{"compound": "Ba₂Ag₄HfZrO₈", "space_group": "No. 2", "method": "GGA-PBE", "formation energy referenced to the C2/m phases of BaAg₂HfO₄ and BaAg₂ZrO₄ [meV per atom]": -0.122}